Calculated properties

Crystal; Case; Functional; Remark; ⁶⁷Zn quadrupolar coupling constant C_Q [MHz]; Quadrupolar asymmetry parameter ηQ
non-crystalline In-Zn oxide of metal composition In:Zn = 1:5; "Zn atom (bonded to 4 O; 2.72 Å from the defect) at an O vacancy holding two H (charge 0; as two H on metals; the missing O was bonded to 2 In and 2 Zn; nearest metals Zn at 1.9 Å, In at 2.2 Å, In at 2.5 Å, Zn at 2.7 Å and Zn at 3.6 Å)"; r²SCAN; "such values missed their lab check; a learned potential made the glass"; -19.7; 0.84
amorphous In-Zn oxide (In:Zn = 1:2); "Zn atom (with a share of the trapped electrons; neighbours O at 1.93, 1.99 and 2.15 Å; nearest metal Zn at 2.36 Å; 2.96 Å from the defect) at interstitial H (charge -1; as a hydroxyl; nearest metals Zn at 2.2 Å, Zn at 2.5 Å, Zn at 2.6 Å, In at 2.8 Å and In at 2.9 Å)"; r²SCAN; "such values missed their lab check; a learned potential made the glass; it may ionize in a larger cell; metals trap two of the electrons, and in HSE06 such forms are almost never as stable as charge +1"; 22.9; 0.39